Simulation summary

GGA-PBEsol gives W2NiCuAl4 (space group P4/mmm, tetragonal) (+0.8% biaxial strain in the (001) plane) a lattice constant a of 3.837 Å, a lattice constant c of 7.567 Å, a density of 8.912 g/cm³, a mean distance to the nearest neighbour of 2.683 Å, a shortest distance from Ni to its first shell of neighbours of 2.673 Å and a longest distance from Ni to its first shell of neighbours of 2.713 Å. DFT-LDA predicts that KLaTi2O6 (space group P4/mmm, tetragonal) (P4/mmm order with 67% unlike pairs) has a lattice constant a of 3.866 Å, a lattice constant c of 7.687 Å, a density of 5.345 g/cm³ and a mean distance to the nearest neighbour of 2.082 Å. PBE+U predicts that V2InO4 (space group I4_1/amd, tetragonal) has a lattice constant a of 6.148 Å and a lattice constant c of 9.108 Å. In the lab, Ru2Si (Pnma) at ambient pressure shows a density of 9.749 g/cm³ (X-ray). r²SCAN gives Ru2Si (space group P6_3/mmc, hexagonal) (at 6 GPa) a lattice constant a of 4.129 Å, a lattice constant c of 5.242 Å, a density of 9.881 g/cm³, a mean distance to the nearest neighbour of 2.463 Å and a mean distance from the Ru site to its first shell of neighbours of 2.649 Å. GGA-PBE gives GeSiCSn (space group Cm) (-0.75% biaxial strain in the (100) plane) a lattice constant a of 12.82 Å, a lattice constant b of 3.496 Å, a lattice constant c of 6.951 Å, a density of 5.025 g/cm³, a mean distance to the nearest neighbour of 2.086 Å and a shortest distance from Ge to its first shell of neighbours of 2.318 Å. GGA-PBE predicts that MgSn5O6 (space group Cm, monoclinic) has a lattice constant a of 11.41 Å, a lattice constant b of 5.481 Å, a lattice constant c of 7.411 Å, a density of 5.263 g/cm³, a mean distance to the nearest neighbour of 2.141 Å and a β of the conventional cell of 103.7 °. GGA-PBE gives FeYAsS (space group P4/nmm, tetragonal) (spins ferromagnetic) a lattice constant a of 4.449 Å, a lattice constant c of 7.990 Å, a density of 5.285 g/cm³ and a mean distance to the nearest neighbour of 2.529 Å. GGA-PBE predicts that CaTiCo10 (space group P6/mmm, hexagonal) (remark: doubtful) has a lattice constant a of 4.786 Å, a lattice constant c of 7.971 Å, a density of 7.112 g/cm³ and a mean distance to the nearest neighbour of 2.465 Å. GGA-PBE gives K2Sn2CS (space group P3m1, trigonal) a lattice constant a of 3.743 Å, a lattice constant c of 12.70 Å, a density of 3.877 g/cm³, a mean distance to the nearest neighbour of 2.689 Å, a shortest distance from C to its first shell of neighbours of 2.281 Å and a longest distance from C to its first shell of neighbours of 2.281 Å. GGA-PBEsol gives Sc3InAl2N6 (space group P3m1) a lattice constant a of 3.092 Å, a lattice constant c of 15.15 Å, a density of 5.134 g/cm³, a mean distance to the nearest neighbour of 2.167 Å, a shortest distance from Sc to its first shell of neighbours of 2.189 Å and a longest distance from Sc to its first shell of neighbours of 2.214 Å. GGA-PBE gives La2ScAl3O9 (space group Cmmm, orthorhombic) a lattice constant a of 5.324 Å, a lattice constant b of 15.90 Å, a lattice constant c of 3.762 Å, a density of 5.712 g/cm³ and a mean distance to the nearest neighbour of 2.016 Å. GGA-PBE predicts that GeSi4C4Sn (space group Imm2, orthorhombic) has a lattice constant a of 3.122 Å, a lattice constant b of 18.04 Å, a lattice constant c of 4.653 Å, a density of 4.459 g/cm³ and a mean distance to the nearest neighbour of 1.991 Å.